Simulation summary

compound & symmetry & system & theory & result \\
\hline
MoS2 & - & sheet, +3% uniaxial strain along a shortest lattice vector, other dimensions held & non-SCC DFTB+LJ (tight binding) & theoretical min. direct gap 1.444 eV \\
RuPtNi2Ge4 & Pm & +2.4% biaxial strain in the (001) plane & DFT-PBEsol & DOS near EF (about ±0.2 eV) 0.332 states/eV per atom; E(ε) − E(0) 11.81 meV atom⁻¹; mean in-plane stress σ∥ (positive = tensile) 5.265 GPa \\